Be15O16V [#1] | r²SCAN | mass per unit volume 3.19 g/cm^3 | energy relative to competing phases 97 meV atom⁻¹ | cohesive energy per atom 6.18 eV/atom
O12Sc6Te(0001) surface [#148] | r²SCAN | χ (semilocal DFT) 2.94 eV | semi-local DFT ionization potential (IP) 7.25 eV
Cu2MgSSe3Si [#8] | r2SCAN+rVV10 | mass per unit volume 4.48 g/cm^3 | energy relative to competing phases 25 meV atom⁻¹ | cohesive energy per atom 3.93 eV/atom
Cu3VTeS3 [R3m] | r²SCAN | computed bandgap 0.94 eV
OsRh48W23 [#6] | r²SCAN | formation enthalpy -0.25 eV/atom
HgAlI4 [P-1] | r2SCAN+rVV10 | magnetic moment per atom 0.00 μ_B/atom
AuI3Rb4 [#65] | r2SCAN+rVV10 | bulk elastic modulus 13 GPa
Sc2CoSi2 [C2/m] | PBEsol | bulk elastic modulus 130 GPa